crystal; symmetry; system; functional; remark; true stress at the onset of the first instability (soft phonon mode) [GPa]; critical engineering tensile strain ε_c for the first lattice instability [%]
hafnium (Hf); P6_3/mmc, hexagonal; tensile axis ∥ [10-10], all other σ_ij = 0; r²SCAN; "not checked against measurements; approximate; only a few wavevectors were tested"; 8.23; 6.3